[r²SCAN + SOC + Boltzmann transport with a constant relaxation time] CaNiGeH (space group P4/nmm), r2SCAN structure (remark: the same calculation in r2SCAN missed its lab check on Hall coefficients for a constant mean free path; so anisotropic that a polycrystal's value can lie far from the mean): ordinary weak-field Hall coefficient at 295 K (negative if electron-like) (field along a) = 1.96 ×10⁻¹⁰ m³/C, ordinary weak-field Hall coefficient at 295 K (negative if electron-like) (field along c) = -0.954 ×10⁻¹⁰ m³/C, ordinary weak-field Hall coefficient at 295 K (negative if electron-like) (averaged over directions) = 0.985 ×10⁻¹⁰ m³/C
[r²SCAN + SOC + Boltzmann transport with a constant mean free path] orthorhombic LaPt (space group Cmcm, No. 63), r2SCAN structure, axes a < c < b (remark: the same calculation in r2SCAN missed its lab check): ordinary weak-field Hall coefficient at 295 K (negative if electron-like) (field along a) = -0.879 ×10⁻¹⁰ m³/C, ordinary weak-field Hall coefficient at 295 K (negative if electron-like) (field along b) = -1.12 ×10⁻¹⁰ m³/C, ordinary weak-field Hall coefficient at 295 K (negative if electron-like) (field along c) = -0.730 ×10⁻¹⁰ m³/C, ordinary weak-field Hall coefficient at 295 K (negative if electron-like) (averaged over directions) = -0.911 ×10⁻¹⁰ m³/C